Calculated properties

| compound | symmetry | system | theory | remark | result |
|---|---|---|---|---|---|
| MgCuAl₂ | Cmcm | neutral vacant Al site, vs. pure elements, 32 atoms/cell | r2SCAN meta-GGA | - | formation energy 1.76 eV |
| Al7P2As5 | R3m | Ge substituting for As (site 4 of 5), 1 in 15 | DFT (PBE) | doubtful: the moment doesn't fit the electron count, so bands are partly filled on this k-mesh | M_tot per cell 0.555 μ_B; largest single-site spin moment (m_max) 0.062 μ_B |
| BeZnO2 | I-42d | (110) surface, 9.1 Å film | DFT (PBE) | - | electron affinity 3.62 eV |
| In₂GaAlSb₄ | Cm | - | PBEsol0 | - | calculated minimum direct band gap 1.252 eV |